When YAgCuIn (space group #216) is calculated with vdW-DF3-opt1, the bulk modulus is 93 GPa. We ran SevenNet-l3i5 (machine-learned potential) on CuMoSe4 (space group #1) (P1 order with 50% unlike pairs) and found that its energy of formation is -0.19 eV/atom. When MnCo3Ga2 (space group P-3m1) (-1.2% uniaxial strain along [1-100]) is calculated with MACE-MPA-0 (machine-learned potential), the volume is 11.9 Å³/atom. When C42H24N16Se2 (space group #2) is calculated with r2SCAN+D3(BJ), the energy of formation is 0.14 eV/atom.